{"formula": "Cr2IBr5", "case": "sheet", "xc": "SevenNet-l3i5 (machine-learned potential)", "remark": "doubtful: the cell and its end members may not have kept one structure", "mixing enthalpy ΔH_mix with respect to CrI3 and CrBr3 in the same 2D structure [meV/atom]": 5.044}